With r2SCAN+rVV10, we obtain for MgZn3O4 [Pc] (remark: doubtful: it includes the strain energy of another functional's geometry) an energy relative to the Cc order of -0.331 meV/atom.
Calculations on orthorhombic Cu2GeSe3 with SevenNet-l3i5 (machine-learned potential) yield an energy relative to the Cc order of -0.531 meV/atom.
Calculations on orthorhombic CrMoN2 [Pnnm] with r2SCAN (remark: doubtful: it includes the strain energy of another functional's geometry) yield an energy relative to the Cc order of 14.73 meV/atom.
With PET-MAD-S 1.6+D3(BJ) (machine-learned potential), we obtain for Ga2AlSb3 [Cm] (Imm2 order) an energy relative to the Cc order of -0.016 meV/atom.
Calculations on trigonal TiMoN2 [P-3m1] (P-3m1 order with 25% unlike pairs) with MACE-MPA-0 (machine-learned potential) yield an energy relative to the Cc order of -31.25 meV/atom.
With RPBE, we obtain for monoclinic Cu2SnS3 [Cm] (Cm order) (remark: doubtful: it includes the strain energy of another functional's geometry) an energy relative to the Cc order of 53.40 meV/atom.
With r2SCAN, we obtain for triclinic Nb2AsP [P1] an energy relative to the Cc order of 2.155 meV/atom.